An O atom (bonded to 2 In and 2 Zn at 1.90 to 2.43 Å) in amorphous In-Zn oxide (In:Zn = 1:2) (defect-free, quenched sample 3) was studied in LAK on r²SCAN geometries (remark: such values missed their lab check; a learned potential made the glass), where its NQCC C_Q for ¹⁷O equals -1.38 MHz.
Within LAK on r²SCAN geometries, an O atom (bonded to 2 In and 1 Ga at 1.83 to 2.22 Å) in amorphous In-Ga-O with In:Ga = 2:1 (pristine, quenched model 3) (remark: such values missed their lab check; a learned potential made the glass) is found to have a NQCC C_Q for ¹⁷O of 4.84 MHz.
An O atom (bonded to 1 Ga and 3 Zn at 1.90 to 2.03 Å) in amorphous Ga-Zn-O with Ga:Zn = 1:1 (pristine, quenched model 3) was studied in r²SCAN with semicore states (remark: such values missed their lab check; a learned potential made the glass), where its NQCC C_Q for ¹⁷O equals 2.99 MHz.
Within r2SCAN meta-GGA, an O atom (bonded to 1 In and 2 Ga; 2.52 Å from the defect) at an O vacancy holding one H (charge +1; as H on metal; the missing O was bonded to 1 In and 2 Ga; nearest metals Ga at 1.6 Å, In at 2.2 Å, Ga at 2.8 Å, In at 3.4 Å and Ga at 3.6 Å) in amorphous In-Ga-O with In:Ga = 1:1 (remark: such values missed their lab check; a learned potential made the glass; includes a lasting rearrangement of the glass) is found to have a NQCC C_Q for ¹⁷O of 6.26 MHz and an EFG asymmetry parameter η of 0.24.
An O atom (bonded to 2 In and 1 Zn; 3.95 Å from the defect) at interstitial H (charge -1; as a hydroxyl; nearest metals In at 2.6 Å, In at 2.7 Å, Ga at 2.7 Å, In at 2.8 Å and In at 3.0 Å) in non-crystalline In–Ga–Zn oxide with [In]:[Ga]:[Zn] = 2:1:2 was studied in r2SCAN meta-GGA (remark: such values missed their lab check; a learned potential made the glass; it may ionize in a larger cell; metals trap two of the electrons, and in HSE06 such forms are almost never as stable as charge +1; includes a lasting rearrangement of the glass), where its NQCC C_Q for ¹⁷O equals 4.80 MHz and its EFG asymmetry parameter η equals 0.68.
An O atom (bonded to 2 Ga and 1 Zn at 1.81 to 2.03 Å) in amorphous Ga-Zn-O with Ga:Zn = 2:1 (pristine, quenched model 4) was studied in LAK on r²SCAN geometries (remark: such values missed their lab check; a learned potential made the glass), where its NQCC C_Q for ¹⁷O equals 4.69 MHz.
An O atom (bonded to 2 In and 2 Ga; 3.74 Å from the defect) at an O vacancy with one H 2.4 Å away (charge -1; as H on metal; the missing O was bonded to 1 Ga and 2 Zn; the metals nearest to the vacant site are Zn at 1.5 Å, Ga at 1.6 Å, Zn at 1.6 Å, Zn at 3.5 Å and Ga at 3.6 Å) in a-InGaZnO4 at a low density of 5.24 g/cm³ was studied in LAK on r²SCAN geometries (remark: such values missed their lab check; a learned potential made the glass; metals trap two of the electrons, and in HSE06 such forms are almost never as stable as charge +1), where its NQCC C_Q for ¹⁷O equals -2.29 MHz.
An O atom (bonded to 1 In and 3 Zn; 3.93 Å from the defect) at an O vacancy (charge +2; the missing O was bonded to 4 Zn; nearest metals Zn at 1.9 Å, Zn at 2.1 Å, Zn at 2.4 Å, Zn at 2.9 Å and Zn at 2.9 Å) in amorphous In-Zn-O with In:Zn = 1:3 was studied in r2SCAN meta-GGA (remark: such values missed their lab check; a learned potential made the glass), where its NQCC C_Q for ¹⁷O equals -1.40 MHz and its EFG asymmetry parameter η equals 0.67.
Within LAK on r²SCAN geometries, an O atom (bonded to 1 In and 2 Ga; 3.14 Å from the defect) at an O vacancy holding one H (charge -1; as H on metal; the missing O was bonded to 3 Ga; nearest metals Ga at 1.9 Å, Ga at 2.2 Å, Ga at 2.5 Å, Ga at 2.5 Å and Ga at 2.9 Å) in amorphous In-Ga oxide (In:Ga = 1:2) (remark: such values missed their lab check; a learned potential made the glass; metals trap two of the electrons, and in HSE06 such forms are almost never as stable as charge +1; includes a lasting rearrangement of the glass) is found to have a NQCC C_Q for ¹⁷O of -5.04 MHz.
Within LAK on r²SCAN geometries, an O atom (bonded to 2 In and 1 Ga at 1.82 to 2.16 Å) in non-crystalline In–Ga–Zn oxide with [In]:[Ga]:[Zn] = 10:1:1 (pristine, quenched model 5) (remark: such values missed their lab check; a learned potential made the glass) is found to have a NQCC C_Q for ¹⁷O of 4.76 MHz.
An O atom (bonded to 4 In at 2.05 to 2.23 Å) in amorphous In-Zn-O with In:Zn = 2:1 (pristine, quenched model 5) was studied in r²SCAN with semicore states (remark: such values missed their lab check; a learned potential made the glass), where its NQCC C_Q for ¹⁷O equals -1.86 MHz.
An O atom (bonded to 3 In and 1 Zn at 2.11 to 2.15 Å) in non-crystalline In–Ga–Zn oxide with [In]:[Ga]:[Zn] = 3:2:1 (pristine, quenched model 4) was studied in r²SCAN with semicore states (remark: such values missed their lab check; a learned potential made the glass), where its NQCC C_Q for ¹⁷O equals 2.83 MHz.
An O atom (of a hydroxyl; neighbours Ga at 2.03 Å (which has 5 O), Zn at 2.09 Å (5 O), Ga at 2.10 Å (4 O); H at 1.009 Å; 1.01 Å from the defect) at interstitial H (charge -1; as a hydroxyl; nearest metals Ga at 2.3 Å, Ga at 2.4 Å, Ga at 2.4 Å, Zn at 2.7 Å and Ga at 3.1 Å) in amorphous Ga-Zn oxide (Ga:Zn = 5:1) was studied in HSE06 on r²SCAN geometries (remark: such values missed their lab check; a learned potential made the glass; metals trap two of the electrons; includes a lasting rearrangement of the glass), where its NQCC C_Q for ¹⁷O equals 5.41 MHz and its EFG asymmetry parameter η equals 0.53.
Within LAK on r²SCAN geometries, an O atom (bonded to 2 Ga and 2 Zn; 2.81 Å from the defect) at an O vacancy with one H 5.5 Å away (charge +1; as H on metal; the missing O was bonded to 1 In and 2 Ga; the metals nearest to the vacant site are Ga at 1.8 Å, Ga at 2.1 Å, In at 2.3 Å, Ga at 2.8 Å and Ga at 3.3 Å) in non-crystalline In–Ga–Zn oxide with [In]:[Ga]:[Zn] = 2:3:1 (remark: such values missed their lab check; a learned potential made the glass) is found to have a NQCC C_Q for ¹⁷O of 2.59 MHz.
Within LAK on r²SCAN geometries, an O atom (bonded to 4 In at 2.08 to 2.20 Å) in amorphous In-Zn-O with In:Zn = 5:1 (pristine, quenched model 3) (remark: such values missed their lab check; a learned potential made the glass) is found to have a NQCC C_Q for ¹⁷O of 2.01 MHz.
Within HSE06 on r²SCAN geometries, an O atom (bonded to 2 In, 1 Ga and 1 Zn; 3.92 Å from the defect) at interstitial H (charge -1; as a hydroxyl; nearest metals Ga at 2.4 Å, In at 2.5 Å, Ga at 2.7 Å, Zn at 2.7 Å and In at 2.7 Å) in amorphous In-Ga-Zn oxide (In:Ga:Zn = 2:1:1) (remark: such values missed their lab check; a learned potential made the glass; metals trap two of the electrons, and in HSE06 such forms are almost never as stable as charge +1; includes a lasting rearrangement of the glass) is found to have a NQCC C_Q for ¹⁷O of -2.11 MHz.
Within r2SCAN meta-GGA, an O atom (bonded to 2 In and 2 Zn; 3.27 Å from the defect) at an O vacancy (charge 0; the missing O was bonded to 2 In and 2 Zn; nearest metals In at 1.5 Å, Zn at 2.0 Å, In at 2.5 Å, Zn at 2.5 Å and Zn at 3.3 Å) in amorphous In-Zn oxide (In:Zn = 1:5) (remark: such values missed their lab check; a learned potential made the glass; includes a lasting rearrangement of the glass) is found to have a NQCC C_Q for ¹⁷O of 3.31 MHz and an EFG asymmetry parameter η of 0.54.
An O atom (bonded to 2 Ga and 1 Zn at 1.82 to 2.02 Å) in non-crystalline In–Ga–Zn oxide with [In]:[Ga]:[Zn] = 1:4:1 (pristine, quenched model 6) was studied in r²SCAN with semicore states (remark: such values missed their lab check; a learned potential made the glass), where its NQCC C_Q for ¹⁷O equals 4.92 MHz.
Within HSE06 on r²SCAN geometries, an O atom (bonded to 3 Ga; to 4 Ga without the defect; 3.97 Å from the defect) at interstitial H (charge +1; as a hydroxyl; nearest metals Ga at 2.4 Å, Ga at 2.5 Å, Ga at 2.7 Å, Ga at 3.0 Å and Ga at 3.5 Å) in amorphous Ga2O3 (remark: such values missed their lab check; a learned potential made the glass; includes a lasting rearrangement of the glass) is found to have a NQCC C_Q for ¹⁷O of 5.46 MHz.
An O atom (bonded to 4 In; 2.40 Å from the defect) at an O vacancy holding two H (charge 0; as two H on metals; the missing O was bonded to 3 In and 1 Ga; nearest metals In at 2.1 Å, Ga at 2.2 Å, In at 2.3 Å, In at 2.4 Å and In at 3.3 Å) in amorphous In-Ga-O with In:Ga = 3:1 was studied in r2SCAN meta-GGA (remark: such values missed their lab check; a learned potential made the glass), where its NQCC C_Q for ¹⁷O equals 3.72 MHz and its EFG asymmetry parameter η equals 0.16.
An O atom (bonded to 4 Zn at 1.93 to 2.08 Å) in amorphous Ga-Zn oxide (Ga:Zn = 1:5) (defect-free, quenched sample 6) was studied in r²SCAN with semicore states (remark: such values missed their lab check; a learned potential made the glass), where its NQCC C_Q for ¹⁷O equals -1.96 MHz.
An O atom (bonded to 2 Ga and 1 Zn at 1.80 to 1.85 Å) in amorphous Ga-Zn-O with Ga:Zn = 1:2 (pristine, quenched model 7) was studied in LAK on r²SCAN geometries (remark: such values missed their lab check; a learned potential made the glass), where its NQCC C_Q for ¹⁷O equals 4.68 MHz.
An O atom (bonded to 2 In and 1 Zn; to 3 In and 1 Zn without the defect; 3.44 Å from the defect) at an O vacancy (charge +2; the missing O was bonded to 3 In and 1 Zn; nearest metals Zn at 2.1 Å, In at 2.5 Å, In at 2.6 Å, In at 2.8 Å and Zn at 3.1 Å) in non-crystalline In–Ga–Zn oxide with [In]:[Ga]:[Zn] = 5:1:3 was studied in r2SCAN meta-GGA (remark: such values missed their lab check; a learned potential made the glass; includes a lasting rearrangement of the glass), where its NQCC C_Q for ¹⁷O equals 4.43 MHz and its EFG asymmetry parameter η equals 0.69.
An O atom (bonded to 1 In and 3 Ga; 3.84 Å from the defect) at an O vacancy (charge +2; the missing O was bonded to 3 Ga; nearest metals Ga at 2.1 Å, Ga at 2.5 Å, Ga at 2.8 Å, Ga at 3.1 Å and Ga at 3.2 Å) in amorphous In-Ga oxide (In:Ga = 1:5) was studied in HSE06 on r²SCAN geometries (remark: such values missed their lab check; a learned potential made the glass), where its NQCC C_Q for ¹⁷O equals 1.68 MHz.
An O atom (bonded to 2 In and 2 Zn; 3.53 Å from the defect) at an O vacancy (charge +2; the missing O was bonded to 3 In and 1 Zn; nearest metals Zn at 1.8 Å, In at 2.5 Å, In at 2.7 Å, In at 2.7 Å and Zn at 3.0 Å) in amorphous In-Zn-O with In:Zn = 1:1 was studied in HSE06 on r²SCAN geometries (remark: such values missed their lab check; a learned potential made the glass; includes a lasting rearrangement of the glass), where its NQCC C_Q for ¹⁷O equals 3.29 MHz.